DFT results

* orthorhombic Be2Hg3S4Se (space group Imm2, #44): MACE-MPA-0 (machine-learned potential) (remark: without LO-TO splitting) top zone-centre optical mode 500 1/cm
* tetragonal K2MgCl2I2 (space group I4/mmm, #139), under 2 GPa pressure: PBEsol energy at which optical absorption first reaches 10 per micrometre 5.140 eV, reflectivity at 589 nm 11.12 %, refractive index at 589 nm 2.000, optical extinction coefficient at a wavelength of 589 nm 0.000, refractive index at 193 nm 2.707, optical extinction coefficient at a wavelength of 193 nm 1.507
* monoclinic InGaAl8As4P6 (space group Pm, #6), biaxially strained by +1.5% in the (001) plane: TASK (remark: doubtful) effective mass of electrons 0.34 m₀
* R-Nb2O5 (space group C2/m, #12): PBEsol effective mass of electrons 0.58 m₀ [experimental value: Nb2O5 (phase not stated): electron mass 3 m_e (density-of-states)]